Crystal & Symmetry & Case & Method & Result & experimental value \\
\hline
AlSb & F-43m & +0.8% biaxial strain in the (110) plane & WC & theoretical direct band gap 1.210 eV & unstrained AlSb (F-43m): smallest direct gap 2.21 eV (298 K) \\
Cs3TeO4F & P-43m, no. 215 & -1.5% biaxial strain in the (111) plane & GGA-PBEsol & frequency of the lowest Γ-point optical mode (negative values denote imaginary frequencies) 24.26 cm^-1; ε∞ (isotropic average) 2.668; isotropically averaged refractive index n(λ → ∞) 1.633; birefringence Δn (ne − no) -0.002 & - \\